First-principles data

Crystal, Functional, Remark, Bond dissociation energy at 0 K [eV]
removal of one iodine atom from an isolated SnOI2 molecule to leave SnOI, B2GP-PLYP-D3(BJ)//ωB97X-D3(BJ), not checked against measurements, 2.01
homolytic cleavage of the Be–F bond in gaseous BeF, B2GP-PLYP-D3(BJ)//ωB97X-D3(BJ), not checked against measurements, 5.88